Simulation summary

## ordered InAl0.5Ga2.5P3Bi (space group Pm)
PET-MAD-S 1.6 (machine-learned potential) results
formation energy per atom: -0.27 eV atom⁻¹

## Mn3Co4Pt (space group P-4m2)
PBEsol results
remark: doubtful
formation energy per atom: -0.05 eV atom⁻¹